Relaxed structures from a DFT study of interstitial H near the interface of amorphous HfO2 on amorphous Al2O3

They can include metastable forms and reference structures, such as a clean host or a free molecule. Learned potentials proposed many of the starting structures, and made any amorphous part.

A periodic cell (Al52HHf40O158, charge +1), relaxed in r2SCAN:
251
Lattice="11 0 0 0 11 0 0 0 23.3476" pbc="T T T"
Al 3.305 7.154 0.031
O 0.753 4.508 0.163
Hf 0.05 6.542 0.25
Hf 1.185 9.476 0.337
Hf 4.686 2.287 0.451
O 9.666 3.083 0.521
O 3.747 5.443 0.544
O 2.414 0.148 0.56
O 7.116 7.261 0.646
Hf 8.161 1.852 0.832
Hf 4.491 9.987 0.992
Hf 8.064 8.942 1.087
O 1.743 7.59 1.181
O 10.044 8.214 1.159
O 4.407 7.813 1.353
O 8.575 10.987 1.501
O 7.468 4.969 1.583
O 0.962 1.922 1.674
Hf 5.344 5.802 1.844
O 6.3 9.816 1.794
O 4.395 1.136 2.029
O 5.046 3.747 1.967
O 10.177 5.631 2.027
Hf 0.048 3.747 2.147
O 0.878 9.825 2.365
O 7.039 1.771 2.65
O 3.438 9.913 2.706
Hf 2.289 0.683 2.751
O 1.634 4.388 3.032
Hf 2.874 7.973 3.084
Hf 10.65 8.295 3.152
O 8.419 9.02 3.175
Hf 8.422 5.255 3.315
Hf 7.335 10.88 3.349
O 3.9 6.267 3.366
O 9.506 3.465 3.534
O 6.582 6.444 3.494
Hf 5.204 2.598 3.662
O 1.157 7.121 3.689
O 3.366 1.83 4.101
O 9.392 6.94 4.196
O 7.029 3.986 4.334
O 1.145 0.839 4.416
O 8.875 0.556 4.513
O 4.433 4.207 4.592
Hf 2.521 5.14 4.595
Hf 7.427 7.933 4.725
O 6.306 9.733 4.714
Hf 8.305 2.514 5.036
O 3.118 8.415 5.02
O 10.723 9.128 4.979
O 6.363 1.57 5.173
Hf 10.66 0.079 5.474
Hf 5.705 5.548 5.518
O 1.756 3.499 5.56
O 7.716 6.043 5.761
O 5.672 7.546 5.804
O 4.064 0.22 6.006
Hf 2.498 1.585 6.036
Hf 4.574 9.264 5.987
O 1.288 6.089 6.071
Hf 10.463 7.166 6.105
O 10.017 5.059 6.197
O 8.508 8.578 6.244
O 10.184 2.061 6.255
O 3.785 5.651 6.608
O 1.289 0.027 6.823
O 4.134 2.747 6.788
O 8.019 3.182 6.89
Hf 0.582 4.065 7.073
Hf 5.5 1.245 7.172
O 6.193 4.985 7.444
O 0.808 8.252 7.365
O 9.761 10.631 7.36
Hf 8.335 5.101 7.501
O 7.542 0.834 7.647
Hf 7.831 9.828 7.579
O 5.788 10.064 7.623
Hf 2.44 7.009 7.66
O 3.66 8.673 7.847
O 1.633 2.407 7.913
O 9.554 6.897 7.876
Hf 9.245 1.811 8.105
Hf 4.475 4.234 8.149
O 1.643 5.212 8.36
Hf 0.52 10.017 8.383
O 10 3.744 8.496
O 3.872 0.717 8.551
O 5.676 2.621 8.78
O 4.1 6.019 9.321
O 8.327 9.182 9.335
O 10.58 0.767 9.415
Hf 4.3 9.915 9.383
O 8.299 5.52 9.555
Hf 2.482 1.721 9.676
O 2.052 10.383 9.726
O 3.283 3.66 9.818
O 1.927 7.292 9.807
O 8.206 2.48 9.908
Hf 9.388 7.34 9.862
O 10.875 8.796 9.973
O 5.827 8.496 10.051
O 5.989 0.014 10.236
Hf 2.095 5.316 10.333
Hf 9.506 4.082 10.539
Hf 6.299 1.961 10.586
O 0.752 3.852 10.57
H 4.546 3.887 10.881
Hf 4.671 7.096 10.893
O 10.479 6.052 11.018
O 3.936 1.489 11.135
O 5.511 3.929 11.11
O 3.599 8.846 11.102
Hf 7.267 9.621 11.07
Hf 1.515 8.808 11.273
Hf 10.34 0.616 11.391
O 1.375 1.437 11.495
O 8.398 7.911 11.522
O 8.316 0.306 11.695
O 10.109 2.571 11.912
O 3.247 5.999 11.974
O 8.247 4.463 12.112
O 6.214 6.479 12.091
Al 0.835 3.122 12.182
Al 6.525 4.739 12.266
O 0.1 9.999 12.262
Al 2.94 1.24 12.621
O 6.665 2.148 12.649
Al 10.757 6.25 12.781
O 1.164 7.384 12.789
Al 7.55 7.363 13.017
O 6.86 9.13 13.009
O 0.558 4.696 13.113
Al 8.274 1.408 13.297
O 2.248 2.891 13.304
O 2.248 10.572 13.256
O 4.413 0.664 13.592
O 9.11 6.359 13.594
Al 2.805 6.642 13.625
O 9.965 0.75 13.672
O 6.652 4.573 14.007
O 3.621 8.233 13.961
Al 0.496 10.685 13.979
Al 5.765 1.612 14.108
Al 8.448 4.572 14.057
O 8.794 2.847 14.291
Al 3.698 10.084 14.254
O 7.15 0.531 14.496
O 4.428 5.868 14.451
Al 1.565 4.083 14.662
O 6.813 7.301 14.749
Al 6.901 9.78 14.669
O 0.927 1.214 14.992
Al 10.317 2.12 14.997
O 1.993 5.846 15.043
Al 4.962 7.552 15.002
Al 5.379 4.599 15.201
O 5.257 9.519 15.3
O 10.906 9.642 15.266
O 5.282 2.763 15.411
O 10.925 3.803 15.43
O 8.28 9.194 15.614
O 8.499 5.2 15.837
O 3.208 10.887 15.774
Al 8.254 7.323 15.913
Al 2.306 1.392 16.046
O 2.516 3.237 15.967
O 10.024 7.085 16.236
O 9.679 1.204 16.353
Al 9.362 10.411 16.396
Al 10.312 5.197 16.475
Al 0.103 8.45 16.546
O 4.331 7.326 16.651
Al 2.355 6.278 16.802
O 5.887 4.907 16.909
Al 4.388 10.323 17.033
Al 5.565 2.368 17.192
O 1.68 7.931 17.166
O 7.299 2.864 17.367
Al 7.672 4.681 17.352
O 0.805 5.522 17.363
O 5.414 0.69 17.481
O 7.384 7.176 17.488
Al 8.549 1.655 17.595
O 8.049 10.978 17.632
O 10.37 9.675 17.674
O 2.571 1.585 17.754
Al 2.597 3.421 17.778
Al 5.63 7.607 17.806
O 3.254 5.187 17.908
O 9.659 4.417 17.987
O 5.518 9.312 18.03
O 2.972 10.097 18.193
O 4.468 3.167 18.429
Al 4.957 4.976 18.489
Al 2.151 8.677 18.703
Al 6.821 10.318 18.679
O 1.227 3.548 18.952
Al 0.221 5.038 19.032
O 7.648 5.145 19.088
O 9.151 2.08 19.165
O 5.355 6.592 19.188
Al 2.712 0.527 19.255
Al 8.012 7.02 19.287
Al 10.719 10.386 19.262
O 0.878 0.66 19.529
O 9.723 6.967 19.543
O 7.612 8.905 19.505
Al 8.857 3.873 19.617
O 0.73 9.017 19.714
O 3.097 7.923 19.948
O 1.133 6.277 19.969
O 6.72 0.457 20.126
Al 1.023 2.318 20.206
O 2.774 1.995 20.314
O 5.379 4.45 20.295
Al 4 3.217 20.405
O 9.477 10.806 20.416
Al 0.028 7.584 20.474
O 3.801 10.65 20.542
Al 8.284 1.303 20.559
O 10.319 4.249 20.561
Al 2.706 6.317 20.788
O 7.883 3.08 20.913
Al 5.74 6.114 21.004
O 7.277 7.011 21.027
O 2.998 4.537 21.131
Al 7.254 8.756 21.214
Al 3.996 8.899 21.158
Al 5.295 0.323 21.278
O 5.089 2.258 21.443
O 5.669 9.393 21.584
Al 6.403 3.507 21.671
O 4.331 6.974 21.74
O 0.481 2.409 21.915
O 0.097 8.107 22.195
Al 9.55 10.646 22.158
O 8.478 1.024 22.34
Al 10.381 3.869 22.357
O 6.388 5.118 22.437
O 1.94 6.345 22.433
O 8.402 9.322 22.449
O 9.445 5.547 22.73
O 3.114 8.967 22.793
Al 2.504 4.559 22.903
O 0.085 10.965 22.915
O 5.152 0.401 23.058
O 2.819 2.793 23.241
Al 1.34 1.538 23.285
O 6.618 2.737 23.328
Al 7.779 5.748 23.334

A periodic cell (Al52HHf40O158, charge +1), relaxed in HSE06:
251
Lattice="11 0 0 0 11 0 0 0 23.3476" pbc="T T T"
Al 3.301 7.156 0.027
O 0.748 4.512 0.166
Hf 0.041 6.543 0.252
Hf 1.178 9.482 0.329
Hf 4.678 2.282 0.44
O 2.4 0.156 0.548
O 9.662 3.076 0.519
O 3.745 5.445 0.536
O 7.129 7.266 0.625
Hf 8.152 1.849 0.818
Hf 4.486 9.989 0.987
Hf 8.059 8.944 1.071
O 1.738 7.599 1.169
O 10.036 8.211 1.158
O 4.399 7.806 1.355
O 8.563 10.99 1.495
O 7.441 4.977 1.578
O 0.962 1.929 1.673
O 6.297 9.815 1.785
Hf 5.321 5.79 1.853
O 4.378 1.127 2.015
O 5.028 3.736 1.965
O 10.156 5.617 2.016
Hf 0.042 3.75 2.148
O 0.855 9.845 2.347
O 7.022 1.761 2.635
Hf 2.283 0.681 2.742
O 3.412 9.905 2.681
O 1.607 4.394 3.059
Hf 2.863 7.965 3.074
Hf 10.63 8.335 3.153
O 8.413 9.023 3.163
Hf 8.415 5.257 3.3
Hf 7.339 10.877 3.34
O 3.877 6.251 3.359
O 9.496 3.473 3.532
O 6.576 6.44 3.497
Hf 5.205 2.59 3.659
O 1.131 7.165 3.679
O 3.372 1.817 4.101
O 9.386 6.945 4.188
O 7.03 3.983 4.327
O 1.152 0.834 4.417
O 8.876 0.57 4.501
O 4.444 4.201 4.595
Hf 2.534 5.116 4.611
Hf 7.432 7.929 4.722
O 6.313 9.729 4.706
Hf 8.304 2.517 5.038
O 3.142 8.418 4.999
O 10.702 9.141 4.986
O 6.368 1.575 5.171
Hf 10.657 0.093 5.478
Hf 5.72 5.542 5.518
O 1.762 3.486 5.579
O 7.726 6.036 5.755
O 5.686 7.54 5.801
O 4.072 0.212 6.019
Hf 2.504 1.572 6.034
Hf 4.588 9.255 5.981
O 1.3 6.092 6.061
Hf 10.467 7.165 6.101
O 10.035 5.062 6.219
O 8.499 8.574 6.246
O 10.18 2.057 6.263
O 3.797 5.647 6.608
O 1.282 0.026 6.82
O 4.136 2.734 6.798
O 8.032 3.181 6.894
Hf 0.588 4.045 7.09
Hf 5.502 1.238 7.179
O 6.2 4.978 7.438
O 0.807 8.249 7.359
O 9.758 10.631 7.358
Hf 8.345 5.102 7.5
O 7.539 0.826 7.65
Hf 7.837 9.822 7.584
O 5.796 10.051 7.622
Hf 2.435 7.005 7.651
O 3.67 8.655 7.837
O 1.641 2.386 7.925
O 9.551 6.902 7.875
Hf 9.235 1.81 8.117
Hf 4.481 4.232 8.146
O 1.678 5.192 8.346
Hf 0.516 10.019 8.383
O 10.008 3.732 8.508
O 3.898 0.699 8.569
O 5.678 2.619 8.784
O 4.121 6.004 9.343
O 8.326 9.174 9.341
O 10.564 0.746 9.421
Hf 4.317 9.889 9.375
O 8.309 5.516 9.55
Hf 2.513 1.71 9.681
O 2.054 10.372 9.719
O 3.299 3.65 9.815
O 1.919 7.269 9.786
O 8.204 2.479 9.914
Hf 9.383 7.335 9.863
O 10.879 8.788 9.966
O 5.833 8.493 10.064
O 5.997 0.005 10.248
Hf 2.129 5.309 10.323
Hf 9.511 4.084 10.548
Hf 6.291 1.956 10.592
O 0.762 3.882 10.587
H 4.565 3.888 10.898
Hf 4.691 7.087 10.909
O 10.455 6.053 11.032
O 5.524 3.926 11.124
O 3.593 8.822 11.083
Hf 7.28 9.621 11.081
O 3.949 1.498 11.153
Hf 1.514 8.784 11.254
Hf 10.361 0.615 11.403
O 1.391 1.448 11.485
O 8.402 7.912 11.528
O 8.339 0.296 11.706
O 10.124 2.571 11.902
O 3.252 6.005 11.975
O 8.256 4.458 12.123
O 6.231 6.47 12.1
Al 0.841 3.129 12.185
Al 6.54 4.732 12.278
O 0.136 10 12.265
Al 2.948 1.25 12.635
O 6.678 2.142 12.651
Al 10.757 6.242 12.785
O 1.166 7.371 12.782
Al 7.561 7.359 13.024
O 6.869 9.123 13.012
O 0.551 4.69 13.13
Al 8.285 1.403 13.296
O 2.239 2.889 13.315
O 2.259 10.606 13.287
O 4.424 0.674 13.602
O 9.113 6.355 13.604
Al 2.807 6.645 13.629
O 9.986 0.758 13.664
O 6.66 4.571 14.015
O 3.62 8.239 13.965
Al 0.51 10.692 13.991
Al 5.78 1.613 14.113
Al 8.456 4.571 14.063
O 8.803 2.844 14.286
Al 3.707 10.098 14.268
O 7.16 0.525 14.491
O 4.436 5.875 14.451
Al 1.556 4.081 14.671
Al 6.905 9.774 14.669
O 6.818 7.307 14.753
O 0.922 1.215 15.018
Al 10.32 2.121 15.002
O 1.998 5.843 15.045
Al 4.963 7.56 15.004
Al 5.385 4.606 15.202
O 5.259 9.522 15.293
O 10.902 9.646 15.268
O 5.29 2.77 15.409
O 10.92 3.804 15.441
O 8.28 9.194 15.62
O 8.5 5.199 15.845
O 3.221 10.9 15.786
Al 8.254 7.327 15.918
O 2.512 3.236 15.973
Al 2.307 1.398 16.054
O 10.021 7.09 16.241
O 9.661 1.204 16.346
Al 9.361 10.414 16.396
Al 10.306 5.199 16.484
Al 0.097 8.456 16.548
O 4.342 7.33 16.651
Al 2.341 6.277 16.802
O 5.883 4.904 16.91
Al 4.388 10.339 17.046
Al 5.563 2.381 17.191
O 1.675 7.934 17.167
O 7.296 2.871 17.369
Al 7.666 4.688 17.357
O 0.796 5.526 17.368
O 5.414 0.704 17.485
O 7.384 7.17 17.49
Al 8.537 1.657 17.59
O 8.048 10.979 17.633
O 10.374 9.688 17.671
O 2.565 1.589 17.76
Al 2.594 3.424 17.781
Al 5.634 7.613 17.805
O 3.246 5.19 17.9
O 9.658 4.423 17.996
O 5.521 9.32 18.024
O 2.969 10.101 18.198
O 4.459 3.176 18.424
Al 4.945 4.983 18.483
Al 2.145 8.681 18.704
Al 6.824 10.318 18.679
O 1.226 3.554 18.955
Al 0.215 5.04 19.038
O 7.647 5.145 19.09
O 9.142 2.081 19.157
O 5.347 6.594 19.182
Al 2.706 0.532 19.257
Al 8.01 7.017 19.289
Al 10.719 10.394 19.26
O 0.876 0.665 19.536
O 7.609 8.904 19.497
Al 8.854 3.87 19.614
O 9.718 6.964 19.553
O 0.72 9.018 19.71
O 1.127 6.279 19.972
O 3.084 7.929 19.954
O 6.716 0.453 20.125
Al 1.024 2.325 20.208
O 2.772 2.001 20.31
O 5.368 4.454 20.287
Al 3.993 3.225 20.402
O 9.473 10.812 20.407
Al 8.276 1.304 20.549
Al 0.025 7.585 20.474
O 3.793 10.653 20.541
O 10.315 4.239 20.563
Al 2.701 6.323 20.791
O 7.872 3.075 20.9
Al 5.734 6.116 20.995
O 7.265 7.018 21.016
O 2.994 4.545 21.13
Al 7.246 8.761 21.202
Al 3.99 8.903 21.156
Al 5.289 0.321 21.271
O 5.081 2.264 21.439
O 5.663 9.396 21.57
Al 6.399 3.508 21.66
O 4.324 6.975 21.733
O 0.484 2.414 21.916
Al 9.543 10.652 22.146
O 0.094 8.102 22.194
O 8.474 1.028 22.33
Al 10.378 3.869 22.36
O 6.394 5.118 22.417
O 1.935 6.345 22.435
O 8.393 9.331 22.435
O 9.441 5.54 22.731
O 3.118 8.971 22.794
Al 2.499 4.564 22.898
O 0.075 10.962 22.905
O 5.142 0.399 23.047
O 2.815 2.801 23.238
Al 1.336 1.55 23.286
O 6.608 2.737 23.319
Al 7.773 5.745 23.33

A periodic cell (Al52HHf40O158, charge +1), relaxed in HSE06:
251
Lattice="11 0 0 0 11 0 0 0 23.3476" pbc="T T T"
Al 3.308 7.174 0.018
O 0.76 4.528 0.155
Hf 0.046 6.563 0.249
Hf 1.189 9.518 0.335
Hf 4.697 2.302 0.438
O 2.41 0.186 0.525
O 9.676 3.078 0.511
O 3.763 5.467 0.522
O 7.124 7.255 0.626
Hf 8.17 1.845 0.797
Hf 4.512 10.002 0.97
O 10.043 8.233 1.147
Hf 8.058 8.944 1.065
O 1.738 7.622 1.163
O 4.415 7.835 1.331
O 8.585 10.985 1.465
O 7.462 4.978 1.59
O 0.999 1.957 1.678
O 6.312 9.828 1.792
Hf 5.349 5.827 1.855
O 4.397 1.151 2.002
O 5.055 3.76 1.957
O 10.174 5.641 2.008
Hf 0.07 3.781 2.152
O 0.861 9.883 2.339
O 7.056 1.762 2.612
O 3.414 9.937 2.636
Hf 2.349 0.733 2.747
O 1.628 4.425 3.065
Hf 2.883 8.001 3.064
Hf 10.645 8.371 3.14
O 8.436 9.035 3.153
Hf 8.428 5.268 3.322
O 3.89 6.281 3.317
Hf 7.388 10.89 3.351
O 9.536 3.49 3.53
O 6.591 6.461 3.5
Hf 5.292 2.636 3.659
O 1.157 7.222 3.707
O 3.485 1.828 4.137
O 9.415 6.971 4.178
O 7.084 3.969 4.336
O 1.262 0.867 4.439
O 8.96 0.571 4.474
O 4.511 4.233 4.611
Hf 2.614 5.15 4.605
Hf 7.464 7.934 4.729
O 6.362 9.753 4.723
O 3.231 8.525 4.949
Hf 8.383 2.514 5.043
O 10.752 9.172 4.978
O 6.448 1.571 5.158
Hf 10.761 0.123 5.467
O 1.901 3.518 5.579
Hf 5.722 5.557 5.63
O 7.751 6.043 5.744
O 5.767 7.586 5.868
O 1.337 6.056 6.05
Hf 4.649 9.282 6.011
O 4.172 0.263 6.097
Hf 2.624 1.633 6.083
O 10.068 5.093 6.13
Hf 10.532 7.185 6.066
O 10.28 2.081 6.18
O 8.571 8.608 6.224
O 3.818 5.865 6.472
O 1.406 0.034 6.82
O 8.115 3.176 6.908
O 4.339 2.813 7.003
Hf 0.645 4.141 7.021
Hf 5.65 1.243 7.176
O 0.918 8.212 7.307
O 9.894 10.633 7.404
O 7.724 0.823 7.511
O 6.278 5.004 7.512
Hf 8.427 5.113 7.469
Hf 2.557 6.961 7.631
Hf 7.919 9.837 7.575
O 5.878 10.116 7.689
O 1.607 2.437 7.839
O 9.592 6.926 7.846
O 3.703 8.692 7.838
Hf 9.423 1.804 8.072
Hf 0.633 9.95 8.332
O 10.077 3.809 8.418
O 1.506 5.359 8.418
Hf 4.884 4.03 8.608
O 3.873 0.793 8.69
O 5.996 2.359 8.923
O 4.124 5.886 9.335
O -0.001 0.821 9.37
O 8.38 9.228 9.367
Hf 4.286 9.934 9.406
O 8.376 5.476 9.527
Hf 2.214 1.663 9.61
O 3.19 3.515 9.695
O 2.111 10.34 9.731
Hf 9.413 7.332 9.837
O 10.991 8.682 9.896
O 8.887 2.185 10.001
O 2.272 7.318 9.974
O 5.779 8.441 10.044
Hf 2.207 5.233 10.284
O 5.861 10.934 10.422
Hf 9.598 4.064 10.499
O 0.788 3.824 10.569
O 5.627 3.968 10.792
Hf 5.585 1.881 10.864
Hf 4.484 7.17 10.87
O 10.5 6.059 10.998
Hf 7.253 9.599 11.063
O 3.624 8.997 11.244
Hf 10.194 0.882 11.291
O 3.707 1.495 11.257
Hf 1.503 8.951 11.298
O 8.323 7.819 11.47
O 1.28 1.478 11.592
O 8.26 0.263 11.769
Al 6.556 4.714 12.027
O 10.173 2.737 12.124
O 8.275 4.448 12.05
O 3.179 6 12.088
O 6.058 6.44 12.111
O 10.983 10.144 12.087
Al 0.869 3.215 12.235
Al 2.727 1.228 12.734
O 6.47 2.049 12.692
Al 10.664 6.284 12.744
O 0.983 7.52 12.831
Al 7.458 7.312 12.968
O 6.838 9.071 12.99
O 0.655 4.846 13.112
O 2.123 10.461 13.223
Al 8.124 1.305 13.328
O 2.237 2.944 13.36
H 4.85 5.777 13.541
O 9.026 6.337 13.574
Al 2.453 6.742 13.555
O 4.231 0.657 13.657
O 9.833 0.735 13.677
O 6.59 4.514 13.84
Al 0.333 10.665 13.867
Al 8.386 4.516 13.967
O 3.485 8.155 14.016
Al 5.639 1.511 14.185
O 8.631 2.786 14.298
Al 3.568 10.026 14.259
O 7.022 0.437 14.521
O 4.542 5.786 14.463
Al 1.544 4.103 14.68
O 6.732 7.305 14.74
Al 6.841 9.673 14.656
O 0.881 1.198 14.877
Al 10.231 2.107 14.905
Al 4.883 7.586 15.023
O 2.054 5.844 15.06
Al 5.534 4.483 15.222
O 5.16 9.47 15.241
O 10.826 9.627 15.21
O 10.842 3.814 15.319
O 5.279 2.715 15.459
O 8.228 9.155 15.619
O 8.416 5.176 15.788
O 3.102 10.827 15.789
Al 8.212 7.278 15.872
Al 2.195 1.352 16.036
O 2.415 3.197 15.985
O 9.988 7.058 16.187
O 9.673 1.203 16.323
Al 10.256 5.177 16.425
Al 9.32 10.404 16.355
Al 0.052 8.444 16.506
O 4.3 7.242 16.641
Al 2.317 6.26 16.821
O 5.882 4.871 16.916
Al 4.302 10.313 17.051
Al 5.553 2.332 17.245
O 1.63 7.917 17.152
O 0.75 5.494 17.324
O 7.277 2.844 17.397
Al 7.676 4.674 17.37
O 5.37 0.65 17.483
O 7.362 7.121 17.464
Al 8.555 1.653 17.575
O 10.351 9.686 17.63
O 8.019 10.986 17.591
O 2.522 1.544 17.74
Al 2.557 3.379 17.783
Al 5.614 7.567 17.784
O 9.594 4.397 17.934
O 3.211 5.149 17.903
O 5.487 9.279 17.953
O 2.924 10.074 18.213
O 4.433 3.142 18.423
Al 4.915 4.951 18.483
Al 6.777 10.313 18.62
Al 2.092 8.655 18.701
O 1.171 3.535 18.928
Al 0.181 5.042 19.014
O 9.164 2.057 19.146
O 7.634 5.133 19.101
O 5.316 6.568 19.163
Al 10.684 10.38 19.235
Al 2.67 0.516 19.265
Al 7.998 7.004 19.267
O 7.578 8.899 19.442
O 0.845 0.647 19.54
O 9.715 6.923 19.504
Al 8.833 3.844 19.606
O 0.669 8.998 19.687
O 1.119 6.272 19.943
O 3.06 7.93 19.944
O 6.693 0.442 20.083
Al 0.982 2.319 20.198
O 2.738 2.007 20.285
O 5.344 4.444 20.279
Al 3.964 3.221 20.418
O 9.44 10.776 20.387
Al 8.262 1.274 20.523
O 10.292 4.232 20.541
Al 10.996 7.562 20.463
O 3.778 10.66 20.529
Al 2.69 6.326 20.783
O 7.836 3.038 20.851
Al 5.733 6.112 20.982
O 7.252 7.033 20.978
O 2.973 4.55 21.122
Al 3.977 8.904 21.143
Al 7.236 8.775 21.162
Al 5.281 0.321 21.256
O 5.066 2.26 21.429
O 5.652 9.404 21.538
Al 6.393 3.502 21.641
O 4.324 6.982 21.71
O 0.486 2.427 21.914
Al 9.536 10.636 22.134
O 0.063 8.088 22.169
O 8.476 1.022 22.302
Al 10.386 3.882 22.361
O 6.423 5.117 22.386
O 1.939 6.365 22.426
O 8.37 9.325 22.418
O 9.447 5.54 22.721
O 3.119 8.983 22.779
Al 2.509 4.587 22.901
O 0.07 10.958 22.881
O 5.165 0.412 23.033
O 2.834 2.825 23.227
Al 1.357 1.583 23.287
O 6.624 2.744 23.297
Al 7.785 5.731 23.341
